Calculated properties

[AM05+U] tetragonal GdIr₂Ga₂ (I4/mmm, No. 139): V/N = 17.6 Å3/atom
[optPBE-vdW] hexagonal Mo₄MgGeC₂ (P6̄m2, No. 187): V/N = 14.1 Å3/atom
[TM] tetragonal VIr₅ (P4/mmm, No. 123): V/N = 13.9 Å3/atom
[r2SCAN] rhombohedral K₂RbLaI₆ (R3, No. 146): V/N = 51.6 Å3/atom